First-principles data

At the transition-state theory on r²SCAN+rVV10 (no better than guessing on published processes) level, the initial uptake of bis(ethylcyclopentadienyl)ruthenium with no inhibitor on W(110), with half a layer of O in threefold hollows (2×1) versus methylated amorphous SiO2 (a model of SiOCH), with 2.8 Si-CH3 and 1.4 OH per nm² (precursor at 10 Pa) (remark: this method missed its lab check on sticking probabilities; first steps on ideal surfaces, not a film's selectivity; one patch of a glass that a learned potential made; the slab may have a lower form; this approach missed its lab check on selectivity; uptake on O-covered W may be too high; uptake on SiOCH may be too high) shows a log10 of the uptake rate on O-covered W over that on SiOCH (250 °C) of 18.4 and a log10 of the uptake rate on O-covered W over that on SiOCH (350 °C) of 15.0.